DFT results

monoclinic TaTe₂(201̄) on top of tetragonal SnO₂(100) by r2SCAN+rVV10 (remark: this method failed a lab check: work of separation) → ideal work of separation 0.403 J/m^2
F-43m AlSb(110) on I-42m Cu2ZnGeS4(110) by r2SCAN+rVV10 with HSE06 band edges → valence band offset Ev(film) − Ev(substrate) 0.693 eV, conduction band offset Ec(film) − Ec(substrate) 0.585 eV
orthorhombic V₂MoO₈(010) contacted by hexagonal MgB₂(0001) by r2SCAN+rVV10 with HSE06 band edges (remark: this method failed a lab check: a barrier's change between two metals on one substrate) → electron injection barrier -0.190 eV, hole injection barrier 2.14 eV
La₂ZrO₅ (Pnma) by r²SCAN → bulk modulus K 120 GPa